Cs2Li4UO6 [P-3m1]
functional: HSE06
calculated band gap: 4.09 eV

La4AsS7 [P-4m2]
functional: HISS
calculated band gap: 0.00 eV

lanthanum zirconate pyrochlore, -1% biaxial strain in the (001) plane
functional: SCAN
calculated band gap: 4.51 eV

SiTe [Imma], on the lattice of SiSe
functional: HSE06+D3(BJ)
calculated band gap: 0.00 eV
experiment: unstrained SiTe (amorphous): optical gap = 1.24 eV (mobility edge to mobility edge transition, pump-probe reflectivity)

SnCdPbTe3 [P3m1], +3.6% biaxial strain in the (0001) plane, other dimensions held
functional: PBEsol
remark: doubtful: the gap is so narrow that the bands may be crossed or inverted
calculated band gap: 0.08 eV

Ir3Sc4 [R-3m], +0.5% uniaxial strain along [11-20]
functional: HSE06
calculated band gap: 0.00 eV

CdLiSeH [R-3m], on the lattice of LiZnSeH
functional: PBEsol0
calculated band gap: 3.04 eV

AuCl3 [P21/c], -1% uniaxial strain along [100]
functional: HSEsol
calculated band gap: 2.52 eV

Al2In [I4/mmm]
functional: HSE06
remark: doubtful: it relaxed to a cell whose proportions differ from the given one's by over 8%
calculated band gap: 0.00 eV

CdBiP [C2]
functional: HSE06
remark: doubtful
calculated band gap: 0.25 eV

Ta3HfO6 [R-3]
functional: OFR2
calculated band gap: 1.20 eV

Hg3Pb3S2Se4 [P-3m1]
functional: PBE0
remark: doubtful
calculated band gap: 0.55 eV